{"compound": "Fe5TiO8", "space_group": "R-3m", "method": "DFT (r2SCAN)", "incompressibility [GPa]": 189}
{"compound": "Ra2Pd2Au", "space_group": "Cmce", "method": "DFT-PBEsol", "incompressibility [GPa]": 54}